Relaxed structures from a DFT study of interstitial H near the interface of HfO2/SiO2 on Si0.75Ge0.25(001) strained to Si

They can include metastable forms and reference structures, such as a clean host or a free molecule. Learned potentials proposed many of the starting structures, and made any amorphous part.

A periodic cell (Ge44H9Hf66O260Si200, net moment 1 μB), relaxed in HSE06:
579
Lattice="10.8885 10.8885 0 -10.8885 10.8885 0 1.0626 -0.3853 38.1647" pbc="T T T"
O 2.978 13.371 0.135
O -8.04 13.636 0.102
O -2.547 8.093 0.154
Si -1.405 9.248 0.221
Si 4.066 14.624 0.245
Si -6.843 14.738 0.241
O -2.561 19.007 0.156
Si -1.398 20.14 0.22
Si 1.604 1.729 0.34
Si 2.009 7.082 0.307
Si -6.793 9.373 0.319
Si 4.038 9.443 0.344
Si 2.015 17.931 0.298
Si -3.669 6.956 0.419
Si -3.693 17.878 0.414
Si -1.743 3.546 0.511
Si -3.402 12.672 0.523
Si 7.511 12.664 0.506
Si -1.767 14.425 0.57
Si 0.258 8.136 1.533
Si 0.261 19.006 1.517
Si 3.067 5.503 1.644
Ge -8.054 10.928 1.564
Si -2.408 10.891 1.644
Si -5.222 13.646 1.639
Si 3.043 16.309 1.617
Ge -5.293 8.139 1.659
Ge 5.58 8.194 1.653
Si 8.522 10.915 1.652
Si 5.711 13.627 1.663
Ge 0.075 2.739 1.78
Ge -2.571 5.366 1.759
Ge 2.887 10.925 1.759
Ge -2.601 16.276 1.753
Ge 0.047 13.568 1.872
Ge 1.56 4.203 3.007
Si -1.061 6.77 2.975
Si -9.363 9.503 2.985
Ge -3.879 9.574 3.002
Ge 7.024 9.604 2.997
Si -6.593 12.242 2.959
Si 4.352 12.261 3.037
Ge 1.543 15.071 3.044
Si -1.072 17.658 2.968
Si -6.57 6.737 3.095
Si 4.344 6.787 3.121
Si 1.524 9.473 3.051
Si -1.113 1.273 3.186
Si -3.956 4.078 3.166
Si -1.141 12.074 3.208
Si -3.971 14.959 3.154
Si -2.528 2.692 4.448
Ge -2.475 8.128 4.368
Si -7.971 8.162 4.365
Si 2.926 8.152 4.421
Si -5.279 10.907 4.393
Si 5.65 10.909 4.442
Ge -7.954 13.609 4.369
Si -2.531 13.569 4.43
Ge 2.942 13.614 4.404
Ge -2.474 19.027 4.361
Si -5.243 5.449 4.531
Si 0.206 5.487 4.458
Si -10.623 10.823 4.484
Si 0.262 10.791 4.53
Si -5.235 16.341 4.532
Si 0.192 16.382 4.462
Si -1.147 4.075 5.797
Si 4.262 4.085 5.797
Si -3.848 6.806 5.836
Si 1.574 6.814 5.79
Si -6.605 9.517 5.772
Si -1.151 9.478 5.815
Si 4.294 9.524 5.798
Si -9.296 12.238 5.814
Si -3.908 12.232 5.761
Si 1.592 12.233 5.83
Si 7.006 12.241 5.796
Si -1.155 14.956 5.792
Si 4.266 14.981 5.819
Si -3.841 17.699 5.835
Si 1.569 17.726 5.765
Si -1.138 20.389 5.786
Si 0.217 2.712 7.176
Si -2.48 5.449 7.186
Ge 2.913 5.445 7.19
Ge 0.189 8.115 7.202
Si -5.229 8.175 7.177
Si 5.668 8.171 7.187
Si -7.921 10.905 7.172
Ge -2.535 10.868 7.155
Si 2.969 10.907 7.19
Ge 8.379 10.868 7.166
Ge -5.269 13.586 7.154
Si 0.212 13.601 7.177
Ge 5.622 13.589 7.17
Si -2.479 16.336 7.183
Ge 2.906 16.358 7.18
Ge 0.189 19.02 7.185
Si -1.136 1.351 8.545
Si -1.15 12.237 8.535
Ge -3.886 4.104 8.564
Si 1.546 4.076 8.571
Si -6.567 6.804 8.555
Si -1.165 6.77 8.617
Si 4.325 6.794 8.556
Si -3.883 9.516 8.575
Ge 1.571 9.547 8.564
Si 7.017 9.516 8.577
Ge -9.316 9.553 8.558
Si -6.592 12.235 8.59
Si 4.298 12.239 8.602
Ge -3.89 14.989 8.554
Si 1.544 14.977 8.561
Si -1.16 17.665 8.605
Si 2.954 2.766 9.914
Si -5.197 10.897 9.946
Si 0.147 10.874 9.924
Si 5.697 10.897 9.947
Si 11.044 10.874 9.931
Si 2.95 13.665 9.911
Si 0.21 5.422 9.967
Si 5.634 5.449 9.96
Si -5.258 5.455 9.959
Ge -7.919 8.159 9.968
Si -2.527 8.164 9.953
Ge 2.971 8.152 9.968
Si 8.367 8.162 9.953
Ge -2.526 13.567 9.961
Ge 8.366 13.566 9.965
Si 0.21 16.318 9.962
Si 1.561 1.374 11.147
Si 1.554 12.267 11.137
Si -1.182 4.092 11.299
Si -3.904 6.815 11.292
Si 1.565 6.786 11.337
Si 6.988 6.812 11.29
Si -6.511 9.542 11.298
Si 4.38 9.54 11.295
Si -1.183 14.984 11.291
Si 1.565 17.678 11.336
Si 4.31 4.092 11.366
Si -1.194 9.527 11.359
Si 9.699 9.525 11.361
Si -3.886 12.212 11.407
Si 7.005 12.212 11.409
Si 4.308 14.985 11.365
Ge -7.925 10.974 12.521
Ge 2.961 10.976 12.51
Ge 0.176 2.637 12.556
Ge 0.172 13.528 12.55
Ge -2.557 5.459 12.695
Si 2.981 5.516 12.712
Si 0.208 8.162 12.686
Ge -2.556 16.347 12.695
Si 2.98 16.408 12.712
Si 0.209 19.05 12.69
Ge -5.199 8.175 12.758
Ge 5.691 8.173 12.756
Si -2.55 10.845 12.808
Si 8.341 10.844 12.809
Si -5.226 13.602 12.772
Si 5.662 13.604 12.769
Ge 1.567 4.058 13.89
Si -9.243 9.574 13.882
Si 1.645 9.576 13.875
Ge 1.565 14.947 13.886
Si -1.148 6.833 14.076
Si -6.598 12.204 14.083
Si -1.118 12.188 14.068
Si 4.287 12.204 14.076
Si 9.772 12.186 14.072
Si -1.149 17.72 14.077
Si -6.651 6.901 14.192
Si 4.238 6.9 14.189
Si -3.905 14.978 14.16
Si 6.983 14.978 14.159
Ge -3.851 9.505 14.356
Ge 7.037 9.504 14.355
Si 2.639 2.484 15.237
Si 0.022 5.194 15.228
Si 2.638 13.373 15.234
Si 0.022 16.081 15.228
Si 0.551 0.159 15.303
Si -2.182 2.953 15.316
Si 0.55 11.048 15.298
Si -2.182 13.84 15.317
Si -7.629 8.757 15.357
Si 3.258 8.757 15.35
Si -5.83 10.404 15.401
Si 5.056 10.405 15.394
Si -5.044 5.745 15.451
Si 5.844 5.745 15.451
Si -2.634 7.812 15.632
Si 8.254 7.812 15.633
O 1.565 1.362 15.738
O 1.564 12.25 15.736
O -1.079 4.085 15.785
O -1.078 14.971 15.787
O -3.819 6.729 15.894
O 7.068 6.729 15.896
H 0.781 5.802 16.339
H 0.783 16.688 16.339
O 3.06 3.283 16.583
O 3.059 14.172 16.58
O 0.308 10.229 16.701
O -2.724 13.075 16.656
O 8.163 13.079 16.655
O 0.31 21.119 16.708
O 2.481 8.638 16.823
H -5.586 10.828 16.809
H 5.297 10.831 16.802
O 2.484 19.527 16.83
O 5.118 5.388 16.866
O 5.122 16.275 16.867
O -1.983 8.059 17.123
O -1.983 18.949 17.123
Si 1.282 9.351 17.676
Si 1.284 20.239 17.681
Si 2.589 3.369 18.124
Si 2.589 14.259 18.121
O -4.415 14.427 18.055
O 6.472 14.424 18.061
O 1.07 3.971 18.237
O -0.844 5.904 18.166
Si -3.03 13.597 18.154
Si 7.86 13.597 18.154
O 1.069 14.86 18.235
O -0.847 16.792 18.165
Si 5.312 4.638 18.273
Si 5.313 15.526 18.275
Si -1.093 7.49 18.361
O 0.338 8.241 18.374
Si -1.093 18.379 18.361
O 0.339 19.127 18.376
O -1.664 3.465 18.637
O -1.665 14.353 18.636
O -8.219 12.783 18.75
O 2.67 12.785 18.747
O 3.825 4.205 18.787
Si -0.386 4.48 18.807
O -8.924 10.254 18.838
O 1.964 10.256 18.83
O 3.825 15.095 18.785
Si -0.387 15.368 18.805
O -3.43 12.382 19.115
O 7.465 12.377 19.111
O -4.948 5.565 19.445
O 5.939 5.564 19.444
Si -8.832 11.634 19.683
Si 2.055 11.634 19.678
O -1.87 7.738 19.789
O -1.869 18.629 19.789
O 0.551 1.251 20.046
O 0.55 12.139 20.04
O -4.234 10.071 20.129
O 6.657 10.07 20.127
O -0.176 4.712 20.379
Si -3.367 11.43 20.404
Si 7.524 11.429 20.403
O -0.177 15.6 20.377
O -1.775 11.137 20.603
O 9.115 11.137 20.608
Si -4.517 5.186 20.961
O -7.973 11.46 21.031
O 2.914 11.459 21.026
Si -4.52 16.073 20.96
Si -0.51 1.023 21.214
O -3.078 4.532 21.245
Si -0.51 11.911 21.209
O -3.08 15.419 21.243
Si -1.699 7.982 21.384
Hf 5.986 8.793 21.45
Si -1.699 18.871 21.384
Hf -4.902 8.794 21.454
O -5.626 15.051 21.592
O 5.264 15.052 21.592
O -4.525 6.658 21.66
O 6.362 6.657 21.658
O 3.233 5.761 21.827
O -0.542 8.944 21.772
O -3.831 12.094 21.791
O 7.057 12.096 21.788
O 3.234 16.651 21.827
O -0.543 19.832 21.777
Hf -1.188 4.457 21.986
O -6.747 8.23 22.035
O 4.141 8.229 22.036
O -0.868 13.295 22.05
Hf -1.19 15.346 21.983
O -0.866 2.408 22.055
O -1.58 6.57 22.23
O -3.047 8.553 22.195
O 7.84 8.552 22.194
O -1.582 17.458 22.228
O 2.839 3.148 22.329
O 1.545 7.707 22.307
O 2.839 14.039 22.326
Si 3.873 15.261 22.35
O 1.546 18.597 22.309
Si 3.872 4.371 22.351
O 0.145 0.277 22.495
Si 3.004 7.191 22.527
O 0.146 11.165 22.49
Si 3.006 18.081 22.528
O -5.484 10.257 22.735
O 5.405 10.256 22.73
Hf -7.764 11.926 22.939
Hf 3.122 11.926 22.934
O 0.376 4.805 23.308
Hf 0.688 9.237 23.287
O 0.374 15.695 23.303
Hf 0.69 20.127 23.29
O -8.302 9.959 23.445
O 2.584 9.958 23.44
Hf -3.323 6.635 23.482
Hf -3.325 17.522 23.48
Hf -4.321 11.737 23.681
Hf 6.567 11.736 23.677
O -6.007 12.828 23.731
O 4.881 12.827 23.724
O 1.573 1.822 23.881
O 1.571 12.712 23.874
O 3.826 4.603 24.005
O -4.431 5.011 23.981
O 3.827 15.491 24.004
O -4.434 15.898 23.979
Hf -0.463 1.545 24.109
O -2.047 4.865 24.104
Hf -0.466 12.434 24.102
O -2.049 15.755 24.102
O 3.337 7.213 24.2
O -5.02 7.61 24.201
O 5.867 7.609 24.199
O -2.496 12.876 24.155
O 8.394 12.873 24.157
O 3.339 18.102 24.2
Hf 1.831 3.832 24.335
Hf -6.454 9.195 24.284
Hf 4.433 9.194 24.278
Hf 1.829 14.722 24.328
O 0.561 7.83 24.817
O 0.562 18.721 24.818
Hf -0.476 6.034 24.886
O -2.173 7.441 24.938
O -0.264 10.614 24.886
O 10.629 10.613 24.892
Hf -0.477 16.926 24.88
O -2.173 18.334 24.931
O 6.204 10.157 25.048
Hf 5.027 5.92 25.144
O -4.681 10.158 25.052
Hf 5.028 16.808 25.143
O -7.189 11.225 25.223
O 3.696 11.227 25.215
Hf -3.403 14.499 25.168
Hf 7.486 14.497 25.169
O 0.104 3.067 25.417
O 0.101 13.956 25.408
O 1.363 5.487 25.613
O 1.362 16.375 25.608
O -4.325 12.568 25.684
O 6.561 12.568 25.678
Hf -6.362 13.08 25.864
Hf 4.524 13.083 25.854
O 2.7 13.899 26.043
O 2.702 3.009 26.05
O -5.316 14.899 26.087
O 5.573 14.899 26.084
Hf 2.143 7.319 26.166
O -7.191 8.776 26.182
O 3.694 8.779 26.177
Hf 2.144 18.206 26.166
O -4.204 6.274 26.482
O 6.685 6.271 26.476
O 3.743 6.031 26.665
O -2.291 9.768 26.675
O 8.593 9.774 26.672
O 3.742 16.915 26.663
O -1.112 6 26.763
O -1.116 16.891 26.754
Hf -2.599 7.583 26.937
Hf 8.288 7.585 26.929
Hf -0.374 10.434 26.939
Hf 10.514 10.427 26.945
Hf -4.073 10.648 26.912
Hf 6.809 10.647 26.908
O 1.446 0.774 27.013
O 1.266 9.123 27.025
O 1.442 11.665 27.002
O 1.272 20.012 27.027
O -2.914 3.757 27.063
Hf -7.88 10.473 27.065
Hf 3.004 10.476 27.057
O -2.915 14.647 27.063
O -0.969 1.457 27.198
O -0.975 12.349 27.195
Hf 0.927 2.711 27.317
Hf 0.923 13.604 27.309
O -6.206 11.788 27.503
O 4.679 11.792 27.494
O -4.392 8.825 27.717
O 6.494 8.82 27.708
Hf -4.387 4.925 28.048
Hf -4.39 15.81 28.046
O 1.931 6.905 28.223
O -0.928 7.932 28.18
O 1.93 17.79 28.222
O -0.922 18.832 28.164
O -3.636 12.032 28.338
O 7.249 12.035 28.33
O -0.512 14.81 28.342
O -0.514 3.915 28.357
O 2.229 3.789 28.477
Hf -2.025 13.397 28.532
Hf 8.862 13.389 28.531
O 2.233 14.673 28.47
Hf 3.366 5.47 28.648
O -5.993 14.571 28.619
O 4.899 14.578 28.617
Hf 3.368 16.357 28.645
O -2.876 6.177 28.701
O -2.878 17.074 28.689
Hf -0.944 5.858 28.903
Hf -0.945 16.754 28.894
O -5.683 6.4 29
O 5.208 6.396 28.999
O -8.129 9.721 29.028
O 2.754 9.723 29.021
O -0.285 10.329 29.017
O 10.612 10.332 29.024
Hf 0.814 8.51 29.13
Hf 0.822 19.403 29.129
Hf 5.587 12.783 29.344
Hf -5.301 12.777 29.355
O 0.914 1.871 29.513
Hf -5.127 8.336 29.546
Hf 5.767 8.33 29.537
O 0.901 12.76 29.494
O -3.606 14.358 29.56
O 7.288 14.358 29.561
O -5.491 10.485 29.803
O 5.401 10.483 29.782
O 3.725 12.405 30.036
O -7.165 12.4 30.054
O 0.166 6.932 30.267
Hf 2.336 13.853 30.349
O 0.162 17.834 30.262
Hf 2.348 2.972 30.36
O -1.632 12.772 30.423
O 9.256 12.76 30.419
O 2.89 5.104 30.533
O -3.518 8.217 30.534
O 7.378 8.224 30.522
O 2.882 15.986 30.529
Hf -7.286 10.37 30.674
Hf 3.612 10.37 30.654
Hf -0.014 11.375 30.725
Hf 10.883 11.378 30.734
O -1.356 4.644 30.916
O -1.366 15.565 30.858
O -6.487 8.481 31.044
O 4.407 8.486 31.038
O 0.872 9.356 31.036
O 0.891 20.251 31.038
O -5.046 13.394 31.401
O 5.839 13.394 31.388
Hf -2.976 14.132 31.555
Hf 7.917 14.129 31.551
O 1.94 11.737 31.707
O 1.939 0.85 31.756
O 1.056 3.686 31.818
O 1.027 14.575 31.799
Si -0.313 4.49 32.129
Si -3.181 8.406 32.099
Si 7.704 8.413 32.09
Si -0.335 15.405 32.077
O 3.5 3.386 32.224
O -3.82 4.922 32.245
O 3.48 14.268 32.222
O -3.827 15.819 32.241
Hf 0.262 7.862 32.3
Hf 0.26 18.763 32.296
O 2.387 7.215 32.409
O -1.725 7.839 32.356
O -1.017 10.994 32.426
O 9.871 10.984 32.427
O 2.384 18.1 32.406
O -1.73 18.735 32.355
O -3.426 9.948 32.483
O 7.456 9.955 32.474
Hf 2.51 5.188 32.615
Hf 2.487 16.075 32.602
Si -6.067 13.489 32.672
Si 4.813 13.489 32.654
O 0.345 5.807 32.775
O -7.68 9.841 32.844
O 3.192 9.841 32.829
O -3.091 12.589 32.781
O 7.804 12.593 32.783
O 0.333 16.702 32.752
O -4.386 7.589 32.915
O 6.489 7.597 32.895
O -6.642 12.007 33.035
O 4.24 12.001 33.004
O 4.716 5.958 33.085
Hf -6.84 7.949 33.104
Hf 4.045 7.958 33.105
Si -2.483 11.137 33.08
Si 8.405 11.136 33.078
Si -8.15 11.361 33.142
Si 2.729 11.364 33.099
O 4.728 16.842 33.1
O -1.116 3.574 33.237
Si 6.362 5.95 33.239
O -1.2 14.517 33.166
Si -4.514 5.94 33.252
O -5.468 14.197 34.013
O 5.425 14.189 33.993
O 0.286 8.705 34.097
O 0.279 19.609 34.091
O 1.867 11.7 34.38
O 1.919 0.776 34.461
O 2.449 5.205 34.577
O 2.439 16.107 34.56
O -3.705 5.838 34.666
O 7.15 5.872 34.663
O 8.269 10.947 34.701
O -2.621 10.959 34.704
Si -0.962 14.357 34.823
Si -0.908 3.416 34.895
O 3.418 7.619 34.963
O 3.398 18.526 34.959
O 0.585 13.851 35.075
O 0.617 2.867 35.242
O -1.263 4.891 35.437
O -1.628 7.444 35.415
O -2.111 13.399 35.389
O 3.461 13.421 35.424
O 8.79 13.373 35.425
O -1.303 15.816 35.4
O -1.652 18.369 35.411
O 3.482 2.521 35.496
Si -0.134 8.121 35.532
Si 1.894 12.911 35.454
Si 5.095 13.644 35.509
Si -5.783 13.667 35.539
Si -0.148 19.025 35.524
Si 1.953 1.939 35.599
Si -2.405 6.042 35.628
Si 2.452 6.456 35.596
O 6.187 12.426 35.628
Si -2.436 16.97 35.619
Si 2.431 17.359 35.578
Si -3.083 12.131 35.712
Si 7.799 12.113 35.712
O -4.696 12.445 35.661
O 0.942 6.97 35.878
O 0.915 17.859 35.858
O -0.078 9.18 36.792
O -5.449 14.648 36.801
O 5.403 14.591 36.803
O -0.074 20.078 36.789
O 1.738 12.296 36.935
O 2.853 16.801 37.04
O 1.871 1.235 37.053
O 2.869 5.899 37.067
O -3.02 5.962 37.127
O -3.039 16.886 37.121
O -2.759 11.686 37.218
O 8.094 11.662 37.225
H -5.078 9.561 37.277
H 5.743 9.667 37.316
H -0.194 3.608 37.358
H -0.194 14.411 37.396
H 2.256 14.589 37.771
O -6.842 7.89 38.018
O 4.005 7.955 38.012
Si 2.412 13.162 38.16
